- CoWP (Pnma), (010) surface, 3.8 Å film: PBE E_surf 2.24 J/m2
- NbPS (Immm), (001) surface, 17.9 Å film: PBEsol mean NN distance 2.439 Å, distance between the top and bottom atomic planes of the slab 16.59 Å, minimum interatomic distance 2.232 Å
- NbMo (Cmmm), neutral Nb on the Mo site (NbMo), (100)-oriented, in-plane biaxial strain of -1.5%, supercell size 32 atoms: PBEsol average outward displacement of the defect's nearest neighbors 0.022 Å, maximum host-atom displacement Δr_max 0.026 Å
- HfSn2TeSe5, two-dimensional crystal: PBEsol density of states within about 0.4 eV of the Fermi energy 0.204 states/eV per atom, mixing energy relative to isostructural HfSn2Se6 and HfSn2Te6 sheets -0.219 meV per atom
- zinc-blende InSb (F-43m): PBEsol lattice parameter a 6.520 Å; vs lab value: a = 6.48 Å (cubic)
- Ca2NI (R-3m), (11-20) surface, 3.8 Å film: MACE-MPA-0 (machine-learned potential) E_surf 0.39 J/m2
- CuPt-ordered In0.5Ga0.5Sb (R3m): SCAN (remark: doubtful: it includes the strain energy of another functional's geometry) formation energy from the elements -0.14 eV per atom
- AgInCl4 (C2/m), two-dimensional crystal, 2L: HSE06 E_vac − E_CBM 4.29 eV